rev-vdW-DF2 gives the band of the O-H stretch of hydrogen-bonded OH bonded to Si (one mode per cell) at the reacting site before the step Al-O-H* + Hf(NMe2)4 → Al-O-Hf(NMe2)3* + HNMe2 (earlier: AlMe3 monomer binds at O-H and loses Me as CH4, then H2O replaces the grafted group's Me with OH, releasing CH4 (twice)) on α-cristobalite SiO2(101) with 4.9 single silanols per nm² (1.6 nm² cell) (remark: such values missed their lab check in r2SCAN+rVV10) a wave number (harmonic) of 3080 cm^-1. PBEsol ΔSCF on r2SCAN+rVV10 geometries gives a surface Hf atom (bonded to 6 O, and to Cl of the adsorbate; 1.1 Å below the adsorbate-free surface's top heavy atom) beside intact adsorbed ZrCl4 on bare m-HfO₂(001) surface (surface concentration Γ = 0.95 nm⁻²) (remark: its lab check passed, but had no case like this; the surface is metastable, as it has a lower form; partly dissociated, with a bond stretched by over 18%; a bond of the surface opens; less sure for a transition metal in a compound) a ΔBE(Hf 4f7/2) vs. the substrate peak of 0.15 eV. r2SCAN+rVV10 gives a gain peak (mostly the antisymmetric N-H stretch of NH2 bonded to Ge) in the infrared difference spectrum (after less before, reacting groups only, field normal to the surface, 20 cm-1 line width) of the step NH3(g) → NH2* + H* (at neighbouring atoms of two dimers in one row (bare Ge and bare Ge)) on Si(001)-2×1 surface without adsorbates (cell covering 2.4 square nanometres) (remark: the product may have lower forms) a wave number (harmonic) of 3549 cm^-1. DD-PBE0 on HSE06 geometries predicts that a P_Si-P_C pair in 4H-silicon carbide (4H polytype, charge +1, spin 1/2, on the hexagonal site of C and the quasi-cubic site of Si, about Cs symmetry, nucleus: Si with 4 C at 1.88 to 1.90 Å, 2.78 Å from the atom with the most spin) (remark: this charge is never the stable one) has a Voronoi spin population of the atom of 0.044 electrons. optB88-vdW//rev-vdW-DF2 gives the reaction CH3CH(CH3)OH* → CH3CH(CH3)O* + H* on Rh(111) precovered with 3.0 CH2CHCH2 per nm² (1.01 nm² cell) (remark: the same calculation in rev-vdW-DF2 missed its lab check on clean surfaces' barriers; it binds differently on the clean surface) a ΔE_TS relative to the clean surface (gas-phase reference for both) of 0.04 eV. a mean-field microkinetic model on optB88-vdW//rev-vdW-DF2 (worse than guessing on published processes) predicts that thermal (plasma-free) ALD of Mo on Mo(110), Mo(CO)₆ + NH₃ chemistry (doses: 10 Pa for 2 s then 100 Pa for 10 s, with 5 s purges) (remark: this model missed its lab check; the model has no sink for the precursor's carbon, so any that stays limits growth; saturation is unsure, as dense layers rebuild the surface; unlimited, CVD-like growth from an endless supply of gas, with solid MoN favoured; not yet steady) has a net Mo GPC at 400 °C of 8100 atoms/nm². HSE06 gives a Ru_Al center in alpha-aluminum oxide (charge +2, spin 3/2, about C3 symmetry, nucleus: O with 1 Ru at 1.89 Å and 3 Al at 1.91 to 2.06 Å, 1.89 Å from the atom with the most spin, mean of 3 alike) a ¹⁷O A-tensor eigenvalue of smallest magnitude of 6.26 MHz, an oxygen-17 hyperfine interaction tensor eigenvalue with the middle absolute value of -6.70 MHz, a ¹⁷O A-tensor eigenvalue of largest magnitude of -15.2 MHz and a core-polarization contribution to the ¹⁷O isotropic hyperfine coupling constant of 8.07 MHz.